Calculated properties

Compound  Space group  Case  Method  Mean atomic volume [A^3/atom]
Cd5ZnS4Se2  Cm, monoclinic  -  DFT-PBEsol  24.8
GeSiC  P3m1  at 12 GPa  GFN1-xTB (tight binding)  14.0
Y2Cu2Zn  Immm, orthorhombic  -  PET-MAD-S 1.6 (machine-learned potential)  19.5
MgLu2SiO6  I4/m  -  DFT-r2SCAN  9.9
CsSnTe2S  P1, triclinic  -  DFT (LDA)  35.4
PdCuZn2  P4/mmm, tetragonal  -  PET-OMAD-S (machine-learned potential)  13.1
GeTe2  P41212, tetragonal  -  DFT-PBEsol  31.6
NaAgYInI6  R3, rhombohedral  ε_biax = -1% in the (0001) plane  DFT-r2SCAN  39.6